Within r2SCAN+D3(BJ), a (11-20) slab of Cd1 S2 Te1 Zn2 [P3m1] (4.1 Å thick) is found to have a surface energy of 0.40 J/m2. Within r2SCAN+rVV10, a (010) slab of I2 O4 Pb3 Te1 [Amm2] (5.7 Å thick) is found to have an electron affinity of 4.24 eV. Within r2SCAN+D3(BJ), Mo substituting for In in beta-InSe [P63/mmc] (1 in 16) is found to have a lattice constant a of 4.026 Å, a lattice constant c of 16.86 Å, a mean distance from the doped site to its 4 nearest neighbours of 2.560 Å and a change in volume per atom of -0.790 %. Within DFT-LDA, S substituting for N (3-fold site) in a sheet of W2N3 (1 in 21) is found to have a density of states within about 0.4 eV of the Fermi level of 0.348 states/eV per atom. Within HSE, a (010) film of Mn2GeO4 (about 14 Å thick, with Mg for the outermost Mn) (remark: doubtful) is found to have a calculated band gap of 2.09 eV. Within PET-OMat-S (machine-learned potential), the (11-20) surface of CoPt3Ni3 [R3m] (5.3 Å film) is found to have a surface energy of 2.29 J/m2. Ba4 O12 Sc2 Sn1 Ta1 [I4/mmm] was studied in GGA-PBEsol, where its formation energy equals -2.94 eV/atom. A neutral Zr vacancy in HfZrN2O [I4mm] (25-atom cell) was studied in HSE, where its calculated widest gap near the Fermi level equals 1.536 eV, its calculated gap between filled and empty levels equals 0.538 eV, its net spin moment of the cell equals 4 μB and its largest spin moment on one atom equals 0.527 μB.